Simulation summary

With r²SCAN+rVV10, we obtain for Na$_3$PO$_4$ (space group No. 5) a magnetic moment per atom of 0.00 μB/atom.

With GGA-PBEsol, we obtain for Y6Ir2Br7 (space group C2/m) a magnetic moment per atom of 0.00 μB/atom.

Calculations on AgHg2Pt3Se6 (space group P-3m1) with r²SCAN yield a magnetic moment per atom of 0.00 μB/atom.

Calculations on Th$_3$SnN (space group No. 221) with r²SCAN yield a magnetic moment per atom of 0.00 μB/atom.

Calculations on LaIr2Ge2 (space group P4/nmm) with r²SCAN yield a magnetic moment per atom of 0.00 μB/atom.

With r²SCAN+rVV10, we obtain for Pd$_2$SnTe$_3$Se$_3$ (space group No. 146) a magnetic moment per atom of 0.00 μB/atom.

Calculations on K2AuAs (space group Cmme) with r²SCAN+rVV10 yield a magnetic moment per atom of 0.00 μB/atom.

Calculations on Tb3Mg5Ni4H16 (space group R3) with r²SCAN (remark: 4f moments left out) yield a magnetic moment per atom of 0.00 μB/atom.

Calculations on Li$_3$AuS$_2$ (space group No. 72) with HSE06 yield a magnetic moment per atom of 0.00 μB/atom.

Calculations on RbCu4S3 (space group P4/mmm) with r²SCAN yield a magnetic moment per atom of 0.00 μB/atom.

Calculations on Rb$_2$UHfO$_6$ (space group No. 123) with r²SCAN yield a magnetic moment per atom of 0.00 μB/atom.

With GGA-PBEsol, we obtain for ScZrBeAl₃ (space group R3̄m) a magnetic moment per atom of 0.00 μB/atom.

Calculations on Sc$_2$NbMoC$_4$ (space group No. 166) with r²SCAN yield a magnetic moment per atom of 0.00 μB/atom.

Calculations on LiZn2InO4 (space group Pc) with r²SCAN yield a magnetic moment per atom of 0.00 μB/atom.

Calculations on HfOF$_2$ (space group No. 152) with r²SCAN yield a magnetic moment per atom of 0.00 μB/atom.

Calculations on Ta$_2$BS$_2$ (space group No. 164) with GGA-PBE yield a magnetic moment per atom of 0.00 μB/atom.

Calculations on Co$_4$BeGaSi$_2$ (space group No. 123) with r²SCAN yield a magnetic moment per atom of 0.00 μB/atom.

With GGA-PBEsol, we obtain for ScHf2S4 (space group Cmmm) a magnetic moment per atom of 0.00 μB/atom.

With r²SCAN, we obtain for ZrTiAs (space group No. 139) a magnetic moment per atom of 0.00 μB/atom.

With r²SCAN+rVV10, we obtain for TlPdPS$_4$ (space group No. 140) a magnetic moment per atom of 0.00 μB/atom.

With r²SCAN+rVV10, we obtain for ordered Ta$_{0.5}$Nb$_{0.5}$NBr (space group No. 25) a magnetic moment per atom of 0.00 μB/atom.

Calculations on Ba3CuZnSb3 (space group P-6) with r²SCAN yield a magnetic moment per atom of 0.00 μB/atom.

Calculations on K$_2$ZnO$_2$ (space group No. 36) with r²SCAN yield a magnetic moment per atom of 0.00 μB/atom.

Calculations on K$_2$Pb$_2$O$_3$ (space group No. 166) with r²SCAN yield a magnetic moment per atom of 0.00 μB/atom.

Calculations on MgCuSn (space group No. 129) with r²SCAN yield a magnetic moment per atom of 0.00 μB/atom.

With GGA-PBE, we obtain for SrAg (space group No. 63) a magnetic moment per atom of 0.00 μB/atom.

Calculations on Cs$_2$PdCl$_4$ (space group No. 123) with r²SCAN+rVV10 yield a magnetic moment per atom of 0.00 μB/atom.

Calculations on LiPtH$_2$ (space group No. 47) with r²SCAN yield a magnetic moment per atom of 0.00 μB/atom.

Calculations on P$_2$TeO$_7$ (space group No. 14) with r²SCAN+rVV10 yield a magnetic moment per atom of 0.00 μB/atom.

Calculations on SiSeS (space group No. 24) with r²SCAN+rVV10 yield a magnetic moment per atom of 0.00 μB/atom.

Calculations on La$_2$AlSiH$_3$ (space group No. 6) with GGA-PBEsol yield a magnetic moment per atom of 0.00 μB/atom.

With r²SCAN, we obtain for Sr$_2$Mg$_7$P (space group No. 147) a magnetic moment per atom of 0.00 μB/atom.